According to optB88-vdW, tetragonal BiOBr [P4/nmm] has a lowest Γ-point phonon frequency excluding acoustic modes (imaginary reported as negative) of 55.07 cm⁻¹.
According to EAM (force field), tetragonal CoCuAl2 intermetallic [P4/mmm] has a lowest Γ-point phonon frequency excluding acoustic modes (imaginary reported as negative) of -53.94 cm⁻¹.
According to PET-OMAD-S+D3(BJ) (machine-learned potential), tetragonal ordered CdSe0.5Te0.5 [P-4m2] (under biaxial strain of -0.8% in the (001) plane) has a lowest Γ-point phonon frequency excluding acoustic modes (imaginary reported as negative) of 28.06 cm⁻¹.
According to GGA-PBEsol, trigonal ordered ZnSe0.75Te0.25 [P3m1] has a lowest Γ-point phonon frequency excluding acoustic modes (imaginary reported as negative) of 36.35 cm⁻¹.